We ran DFT-r2SCAN on Be2SeS in P-4m2 (at 600 K) and found that its lattice thermal conductivity is 35 W/(m K), its isotopically pure lattice thermal conductivity is 40 W/(m K), its lattice thermal conductivity in 100 nm grains is 17 W/(m K), its lattice thermal diffusivity is 14 mm²/s, its isochoric heat capacity is 2.44 MJ/(m³ K) and its heat capacity weighted anharmonic linewidth percent of frequency is 0.86. When holes in orthorhombic sodium tetrachlorogallate in P212121, #19 is calculated with r2SCAN + SOC (remark: The holes are so heavy that they may hop rather than move in bands, which the calculation assumes), the Seebeck coefficient at 600 K (doping 1e+18 per cm³) is 810 μV/K, the Seebeck coefficient at 600 K (doping 1e+19 per cm³) is 611 μV/K, the Seebeck coefficient at 600 K (doping 1e+20 per cm³) is 413 μV/K and the Seebeck coefficient at 600 K (doping 1e+21 per cm³) is 218 μV/K. When rhombohedral Cs1 Ga7 in R-3m, #166 is calculated with r2SCAN + SOC (remark: The undoped crystal's own electrons and holes change the coefficient by 10 μV/K or more up to 10²⁰ per cm³ at 300 K, up to 10²⁰ at 600 K and up to 10²⁰ at 900 K, and the second set's often at heavier doping and lower temperature too. Those values, of which some even have their sign reversed, hang on the overlap, and on giving electrons and holes the same relaxation time. r2SCAN can close a real gap. HSE06 gives these bands no gap), the undoped Seebeck coefficient (a, 300 K) is -26 μV/K, the undoped Seebeck coefficient (a, 600 K) is -40 μV/K, the undoped Seebeck coefficient (a, 900 K) is -46 μV/K, the undoped Seebeck coefficient (c, 300 K) is -57 μV/K, the undoped Seebeck coefficient (c, 600 K) is -101 μV/K and the undoped Seebeck coefficient (c, 900 K) is -130 μV/K. We ran r2SCAN+rVV10 and r2SCAN on SbP5 in Cm and found that its strongest infrared line is 295 cm-1, its strongest infrared line's intensity is 78.5 km/mol, its total infrared intensity is 178 km/mol and its highest polar longitudinal frequency is 458 cm-1. We ran DFT-HSE06 on monoclinic La1 O9 V3 in P21/m, #11 and found that its electronic permittivity is 3.99, its refractive index is 2.00, its birefringence is 0.123, its reflectance below the gap is 0.111 and its electronic polarisability is 20.6 Å³ per formula unit. When cubic H4 Mg1 Ni1 Sr1 in P213, #198 is calculated with DFT-r2SCAN (remark: signs depend on the cell's orientation), the second-harmonic coefficient (d14) is 16.6 pm/V. We ran HSE06 + SOC on holes in monoclinic Al1 Li1 P2 S6 in C2/c, #15 and found that its Seebeck coefficient at 600 K (doping 1e+18 per cm³) is 724 μV/K, its Seebeck coefficient at 600 K (doping 1e+19 per cm³) is 526 μV/K, its Seebeck coefficient at 600 K (doping 1e+20 per cm³) is 328 μV/K and its Seebeck coefficient at 600 K (doping 1e+21 per cm³) is 140 μV/K. When indium beta-alumina (InAl11O17) (at 600 K) is calculated with DFT-r2SCAN, the cubic forces at classical thermal displacements percent of harmonic is 17, the four phonon percent of heat carrying phonons scattering is 16 and the tunnelling percent of conductivity is 33.